Simulation summary

According to DFT-PBEsol, orthorhombic GeLi8O8Si in Amm2, #38 (+1.6% uniaxial strain along [010]) has a unit cell dimension a of 5.937 Å, a b-axis length of 7.790 Å, a cell length c of 7.286 Å, a calculated density of 2.801 g/cm3, a ⟨d_NN⟩ of 1.813 Å and a shortest Si–X distance (X in the first shell) of 1.655 Å.